DFT results

Crystal & Space group & Case & Theory & Result \\
\hline
Pt2AuAg8 & C2/m & (001) surface, 6.1 Å film & PET-OMAD-S (machine-learned potential) & surface energy γ 1.57 J/m2 \\
HfNb2Te6 & C2/m & sheet, 2 layers & r2SCAN+rVV10 & work function 4.97 eV \\